Simulation summary

| formula | case | method | remark | result |
|---|---|---|---|---|
| the Σ3 (112)[1-10] symmetric tilt grain boundary (coherent twin) in bcc Nb | - | PBEsol + Landauer transport | the same calculation in r2SCAN missed its lab check | specific resistance 0.344 fΩ m²; average reflection probability R 39.5 %; Landauer G/A 1.150 ×10¹⁵ S/m² |
| gaseous BMe2(iPr) | name: isopropyldimethylborane | ωB97X-D3(BJ) | - | zero-point vibrational energy 4.668 eV |
| β-Si3N4(0001) with 6.0 OH and 6.0 NH per nm² | reaction O-H* + MoOF4 → O-MoOF3* + HF, 1.50 nm² cell, gas at 10 Pa | transition-state theory on r2SCAN+rVV10 | this method missed its lab check on sticking probabilities; from a constrained structure, not a true saddle; includes a surface proton's move; the slab has a lower form; with estimated vibrations | log10 of net reaction events per site per second at 150 °C, disregarding competing reactions -0.9; log10 of net reaction events per site per second at 250 °C, disregarding competing reactions -0.5; log10 of net reaction events per site per second at 350 °C, disregarding competing reactions -0.4; log10 of net reaction events per site per second at 450 °C, disregarding competing reactions -0.3 |
| amorphous SiO2 with 4.1 OH per nm² | Cl atom (in ClSi; bonded to Si) of the adsorbed product of the step O-H* + (O)2SiCl2* → (O)3SiCl* + HCl (earlier: SiCl4 binds at O-H and loses Cl as HCl, then the grafted group loses Cl as HCl to another O-H), coverage 0.69 per nm² | r2SCAN ΔSCF on r2SCAN+rVV10 geometries | its lab check passed, but had no case like this; one small patch, and a learned potential made the glass; the surface is metastable, as it has a lower form; the product may have lower forms | EB(Cl 2p3/2) (adsorbate-free surface E_vac = 0, calibrated to one experimental line) 205.78 eV |
| IrO(MeCp) adsorbed on Ir(111) | - | rev-vdW-DF2 | - | Bader net charge Q_ads -0.14 e; work-function difference between the surface with and without the adsorbate, one adsorbate per 1.03 nm² -0.69 eV; highest-frequency harmonic mode of the adsorbate 3079 cm-1 |
| clean Rh(111) | Zr atom (bonded to 4 Cl, and to 4 Rh of the surface) of intact adsorbed ZrCl4, θ = 1.01 nm⁻² | PBEsol ΔSCF on r2SCAN+rVV10 geometries | its lab check passed, but had no case like this; its calibration, in a metal, may not carry over; less sure for a transition metal in a compound | Fermi-referenced Zr 3d5/2 XPS binding energy calibrated to a single measured peak 180.11 eV |
| vacant O site near the boundary between non-crystalline Al2O3 and non-crystalline InGaZn4O7 | 4.1 Å from interface 1 in a-Al2O3, coordinated by 3 Al | hybrid DFT (HSE06) | one site in one model; one charge is only metastable; the defect moves or rebonds away from this site; not converged with the cell's size; a lower structure may be missing; this method missed its lab check | Fermi level above the amorphous InGaZn4O7 VBM at which charge states +2 and +1 have equal formation energy 4.71 eV; trap depth below the conduction band of amorphous InGaZn4O7, +2/+1 transition -2.24 eV; Fermi level above the amorphous Al2O3 VBM at which charge states +2 and +1 have equal formation energy 4.79 eV; trap depth below the conduction band of amorphous Al2O3, +2/+1 transition 0.64 eV; Fermi level above the amorphous InGaZn4O7 VBM at which charge states +2 and 0 have equal formation energy 3.81 eV; trap depth below the conduction band of amorphous InGaZn4O7, +2/0 transition -1.33 eV |
| CH3NCH* → CH3N* + CH* on Al/Sc-terminated Al3Sc(111) | - | RPBE//rev-vdW-DF2 | - | activation energy from the adsorbed reactant 0.94 eV |
| amorphous In-Ga oxide (In:Ga = 1:5) | In atom (neighbours O at 2.05, 2.12, 2.14, 2.19, 2.42 and 2.52 Å; nearest metal Ga at 2.95 Å; 4.65 Å from the defect) at an O vacancy (charge +1; the missing O was bonded to 3 Ga; nearest metals Ga at 1.7 Å, Ga at 1.8 Å, Ga at 2.3 Å, Ga at 2.7 Å and Ga at 3.4 Å) | DFT (r2SCAN) | not checked against measurements; a learned potential made the glass; the structure isn't a minimum in HSE06; this method's Ga and In couplings were 30 to 70% too small in two measured radicals; the isotropic part lacks core polarization; this form is never the stable one in HSE06 | ¹¹⁵In isotropic hyperfine coupling constant 48.5 MHz; principal hyperfine parameter Aii of ¹¹⁵In (smallest in magnitude) 44.5 MHz; ¹¹⁵In HFCC (intermediate-magnitude principal component) 45.5 MHz; A_max(¹¹⁵In) (hyperfine principal value of largest magnitude) 55.7 MHz |
| vacant O site near the boundary between non-crystalline Al2O3 and non-crystalline In3GaZn2O8 | at a depth of 1.4 Å in amorphous Al2O3 from interface 2, 3-fold coordinated by Al, EF = E_VBM of a-In3GaZn2O8, relative to molecular O2 | DFT (r2SCAN) | one site in one model; a nearby site is lower; a lower state of another sort isn't counted; includes a wider rearrangement of the stack; a lower structure may be missing; not checked against measurements | ΔHf (q = +2) 2.29 eV |
| first transition state in the aqueous cleavage of the Si-O bond of Si(OSiH3)2F-OSiH3 (a cluster model of SiO2) by F⁻ with NH4⁺ | 3 further explicit waters, etchant at 1 mol/L, its parts already together, associative path; at this point: Si-F forms | ωB97M-V/SMD//B3LYP-D4 | - | Wiberg bond index (WBI) for the Si-O bond to the departing group 0.72; IAO atomic charge at the Si centre 1.97 e; q_IAO(leaving O) -1.02 e; Wiberg bond index of the forming Si–F bond 0.15 |
| decomposition of the HI adsorbate to H and I adatoms on mixed N/Ti-terminated TiN(100) | - | r2SCAN+rVV10//rev-vdW-DF2 | not checked against measurements | reaction energy at infinite separation of the adsorbed species -1.61 eV |
| HfO2 (Pca2₁) doped with Ti at 6.25% of the cation sublattice | (001) film, -2% epitaxial strain, one Hf30Ti2O64 SQS supercell | r2SCAN+rVV10 | - | mean Born charge of titanium 5.17 e; mean Born charge of hafnium 5.24 e; mean Born charge of oxygen -2.62 e |
| CHNH* → CH* + NH* step on the Al-terminated (110) facet of γ-TiAl | - | r2SCAN+rVV10//rev-vdW-DF2 | the same calculation in rev-vdW-DF2 missed its lab check; the slab's lower magnetic state isn't used | activation energy from the adsorbed reactant 0.35 eV |
| dangling bond of C3≡Si• type near the Al2O3/4H-SiC(0001) interface | 0.8 Å into the 4H-SiC from interface 1, the Si face, (0001), of 4H-SiC against Al2O3, total charge 0, reaction: Si• + HF → Si-F + H | LC-ωPBE | one path at one site in one model; not checked against measurements | initial-state energy relative to the isolated neutral dangling bond and gas-phase HF -0.27 eV; EFS relative to neutral DB + HF(g) -0.13 eV; reaction energy from isolated reactants to isolated products -0.76 eV |
| non-crystalline In–Ga–Zn oxide with [In]:[Ga]:[Zn] = 1:2:1 | O atom (bonded to 2 In, 1 Ga and 1 Zn; 2.82 Å from the defect) at an O vacancy holding one H (charge +1; as H on metal; the missing O was bonded to 1 In, 2 Ga and 1 Zn; nearest metals Ga at 1.8 Å, In at 2.0 Å, Ga at 2.5 Å, Zn at 2.6 Å and Ga at 3.7 Å) | DFT (r2SCAN) | not checked against measurements; a learned potential made the glass; without the cell's charged background, about 0.2 eV higher per unit of positive charge; with the core hole its sign may differ | O 1s XPS binding energy shift (initial-state approximation) referenced to the mean of all O sites in the defect-free film 0.48 eV; initial-state O 1s core-level binding energy shift relative to the same atom in the defect-free structure 0.25 eV |